Simulation summary

According to LAK on r2SCAN geometries, an O atom (bonded to 1 Ga and 2 Zn at 1.82 to 2.02 Å) in amorphous gallium zinc oxide with an atomic Ga:Zn ratio of 1:2 (defect-free, quenched sample 3) (remark: such values missed their lab check; a learned potential made the glass) has a quadrupole coupling C_Q of ¹⁷O of -4.73 MHz. At the HSE06 on r2SCAN geometries level, an O atom (bonded to 3 In; 3.18 Å from the defect) at an O vacancy (charge 0; the missing O was bonded to 4 In; nearest metals In at 1.8 Å, In at 1.9 Å, In at 2.2 Å, In at 2.9 Å and In at 3.5 Å) in In₂O₃ in the amorphous phase (remark: such values missed their lab check; a learned potential made the glass; it may ionize in a larger cell) shows a quadrupole coupling C_Q of ¹⁷O of 5.82 MHz. According to LAK on r2SCAN geometries, an O atom (bonded to 1 In and 3 Zn; 3.18 Å from the defect) (the lower in coupling of 2 such) at an O vacancy holding one H (charge -1; as H on metal; the missing O was bonded to 3 In and 2 Zn; nearest metals In at 1.8 Å, Zn at 2.1 Å, In at 2.3 Å, In at 2.8 Å and Zn at 2.9 Å) in amorphous indium zinc oxide with an atomic In:Zn ratio of 1:2 (remark: such values missed their lab check; a learned potential made the glass; it may ionize in a larger cell; metals trap two of the electrons, and in HSE06 such forms are almost never as stable as charge +1) has a quadrupole coupling C_Q of ¹⁷O of -1.94 MHz. According to r2SCAN with semicore states, an O atom (bonded to 2 In and 2 Zn at 2.02 to 2.30 Å) in amorphous In-Ga-Zn oxide (In:Ga:Zn = 5:1:6) (defect-free, quenched sample 5) (remark: such values missed their lab check; a learned potential made the glass) has a quadrupole coupling C_Q of ¹⁷O of -2.60 MHz. According to HSE06 on r2SCAN geometries, an O atom (bonded to 2 In and 1 Ga; 3.16 Å from the defect) at interstitial H (charge -1; as a hydroxyl; nearest metals Zn at 2.6 Å, Zn at 2.7 Å, In at 3.0 Å, Ga at 3.5 Å and In at 3.8 Å) in low-density a-InGaZnO₄ model with ρ = 4.75 g·cm⁻³ (remark: such values missed their lab check; a learned potential made the glass; the structure isn't a minimum in HSE06; metals trap two of the electrons, and in HSE06 such forms are almost never as stable as charge +1; includes a lasting rearrangement of the glass) has a quadrupole coupling C_Q of ¹⁷O of 5.17 MHz. According to HSE06 on r2SCAN geometries, an O atom (bonded to 4 In; 3.42 Å from the defect) at an O vacancy (charge +2; the missing O was bonded to 4 In; nearest metals In at 1.8 Å, In at 2.4 Å, In at 2.9 Å, In at 3.0 Å and Zn at 3.2 Å) in amorphous In-Zn oxide (In:Zn = 5:1) (remark: such values missed their lab check; a learned potential made the glass) has a quadrupole coupling C_Q of ¹⁷O of 3.40 MHz. At the r2SCAN with semicore states level, an O atom (bonded to 1 In, 1 Ga and 1 Zn at 1.82 to 2.08 Å) in amorphous oxide with a metal composition of In:Ga:Zn = 2:3:1 (defect-free, quenched sample 3) (remark: such values missed their lab check; a learned potential made the glass) shows a quadrupole coupling C_Q of ¹⁷O of 4.50 MHz. According to HSE06 on r2SCAN geometries, an O atom (bonded to 2 Ga; 3.79 Å from the defect) at interstitial H (charge +1; as a hydroxyl; nearest metals Ga at 2.4 Å, Ga at 2.7 Å, Ga at 3.1 Å, Ga at 3.3 Å and Ga at 3.3 Å) in Ga₂O₃ in the amorphous phase (remark: such values missed their lab check; a learned potential made the glass) has a quadrupole coupling C_Q of ¹⁷O of -6.37 MHz.